Simulation summary

Q: What does HSE06 give for V₉Mo₂ in No. 12 (remark: doubtful: it includes the strain energy of another functional's geometry)?
A: The formation energy is -0.1 eV per atom.

Q: What does vdW-DF-C09 give for ordered TaMo₀.₅W₀.₅S₁.₅Se₂.₅ in No. 8 (remark: doubtful: it includes the strain energy of another functional's geometry)?
A: The formation energy is -0.9 eV per atom.